Simulation summary

compound & symmetry & theory & result \\
\hline
LaRuZn4 & Cmmm & DFT (r2SCAN) & real part of the dielectric constant at a wavelength of 633 nm 9.5; imaginary relative permittivity (2nk) at 633 nm 17 \\
AlGaNbTi & Pmmm & DFT (r2SCAN) & stiffness matrix element C44 118 GPa; stiffness matrix element C55 124 GPa; stiffness matrix element C66 106 GPa \\